DFT results

Bi4Po3 (#166) by optB86b-vdW => calculated E_g 0.00 eV
SrTa2Cl12 (#88), non-spin-polarized by r2SCAN+rVV10 => cell volume per atom 31.0 Å3/atom
La3Sn (#223) by r2SCAN+rVV10 => E_form -0.48 eV atom⁻¹
Li2CaNH (#156) by r²SCAN => E_form -0.61 eV atom⁻¹
MgSbO(BO3) (#62) by r2SCAN+rVV10 => theoretical density 4.30 g/cm3, energy relative to the most stable decomposition products 17 meV per atom, E_coh 5.54 eV atom⁻¹
Mg9Se8Br2 (R-3m) by r2SCAN+rVV10 => cell volume per atom 21.3 Å3/atom
Na2(BF4)F (I41/amd) by r2SCAN+rVV10 => lowest optical phonon frequency 50 cm^-1, highest optical phonon frequency for q → 0 including the nonanalytic term 1146 cm^-1, total hyperbolic bandwidth 201 cm^-1, lowest polar phonon frequency 107 cm^-1
Sn4AsSe3 (R-3m) by r²SCAN => net magnetization 0.00 μB per atom